DFT results

Calculations on rock-salt SnTe in Fm-3m (uniaxial strain ε = +1% along [111]) with vdW-DF-cx yield a reflectivity at 589 nm of 72.71 %, a refractive index at 589 nm of 3.281, an extinction coefficient at 589 nm of 5.456, a refractive index at 193 nm of 1.510 and an extinction coefficient at 193 nm of 2.076. In experiments on unstrained SnTe (Fm-3m), the refractive index is 6.5 (at 1000 nm, 298 K).
With WC, we obtain for CaMgCu2Sb2 in P-3m1 a reflectivity at 589 nm of 52.72 %, a refractive index at 589 nm of 4.893, an extinction coefficient at 589 nm of 2.582, a refractive index at 193 nm of 0.982 and an extinction coefficient at 193 nm of 2.313.
Calculations on LuRhIn5 in P4/mmm (in the unit cell of ScRhIn5) with MS1 yield a reflectivity at 589 nm of 57.95 %, a refractive index at 589 nm of 3.337, an extinction coefficient at 589 nm of 3.596, a refractive index at 193 nm of 1.258 and an extinction coefficient at 193 nm of 2.162.
With r2SCAN-L, we obtain for MnPt6In in P4/mmm (+5.4% shear strain between [110] and [001]) a reflectivity at 589 nm of 63.38 %, a refractive index at 589 nm of 3.542, an extinction coefficient at 589 nm of 4.249, a refractive index at 193 nm of 1.594 and an extinction coefficient at 193 nm of 1.796.